Calculated properties

| formula | case | method | remark | O 1s binding energy relative to the average for oxygen in the defect-free film [eV] |
|---|---|---|---|---|
| amorphous In-Ga-Zn oxide (In:Ga:Zn = 3:1:2) | O atom (neighbours Zn at 1.83 Å (which has 3 O), In at 2.09 Å (5 O), In at 2.11 Å (6 O); 2.98 Å from the defect) at an O vacancy (charge +2; the missing O was bonded to 2 In and 2 Zn; nearest metals Zn at 1.9 Å, In at 2.2 Å, In at 2.3 Å, Zn at 2.5 Å and In at 3.6 Å) | LAK ΔSCF on r²SCAN geometries | not checked against measurements; a learned potential made the glass; without the cell's charged background, about 0.2 eV higher per unit of positive charge | 0.20 |